Calculated properties

formula	symmetry	system	method	remark	result	experiment
CoTi2S4	C2/m	(010) surface, 8.3 Å film	GGA-PBEsol	doubtful	net moment 0.01 μB per atom	-
gallium(III) antimonide(11$\bar{2}$0) surface	R$\bar{3}$m, no. 166	film thickness 8.7 Å	r²SCAN+SOC	-	electron affinity 4.15 eV	GaSb (cubic, F-43m): electron affinity = 4.06 eV (300 K)
Zr2N2O	C2/m	neutral Zr vacancy (6-fold site), 30-atom cell	r²SCAN	-	mean outward shift of the defect site's first shell of neighbours 0.131 Å; largest shift of a host atom 0.310 Å	-
Sc6IrCo5	C2/m	Pt substituting for Co (site 1 of 3), 1 in 15	GGA-PBEsol	-	lattice constant a 4.405 Å; lattice constant b 13.17 Å; lattice constant c 6.211 Å; mean distance from the doped site to its 8 nearest neighbours 2.743 Å; change in volume per atom 1.186 %	-
Mg$_2$Zn$_2$S$_3$Se	R3m, no. 160	Li$_{\mathrm{Zn}}$ defect (next to 4 S), 1 of 8 replaced	r²SCAN	doubtful: the moment doesn't fit the electron count, so bands are partly filled on this k-mesh	net spin moment of the cell 0.555 μB; largest spin moment on one atom 0.050 μB	-
Ag$_2$GeS$_2$Te	Cmc2$_1$, no. 36	-	GGA-PBEsol	-	volume 24.3 Å³ per atom	-
Sc$_4$RhPd$_2$Ga(10$\bar{1}$0) surface	R$\bar{3}$m, no. 166	film thickness 6.7 Å	r²SCAN	-	surface energy 1.55 J/m²	-
CrCuAl$_2$	P4/mmm, no. 123	Fe$_{\mathrm{Cr}}$ defect, 1 of 8 replaced	PBEsol+DMFT	-	largest lasting moment of a d shell in the paramagnet 1.827 μB; largest instantaneous moment of a d shell 2.528 μB	-
MgSc$_4$AgZn$_2$(11$\bar{2}$0) surface	R$\bar{3}$m, no. 166	film thickness 9.6 Å	DFT-LDA	-	density of states within about 0.2 eV of the Fermi level 1.208 states/eV per atom	-
SrAl2Se2Te2	Cccm	neutral Sr vacancy, 28-atom cell	r²SCAN	doubtful: the moment doesn't fit the electron count, so bands are partly filled on this k-mesh	net spin moment of the cell 1.678 μB; largest spin moment on one atom 0.250 μB	-
CsScS2	R3m	-	HSE	-	volume 25.9 Å³ per atom	-
Zn$_7$SeTe$_6$	R3m, no. 160	neutral Se$_{\mathrm{Te}}$ defect (site 5 of 6), simulation box of 42 atoms	HSE	-	calculated widest gap near the Fermi level 1.742 eV; calculated gap between filled and empty levels 1.742 eV	-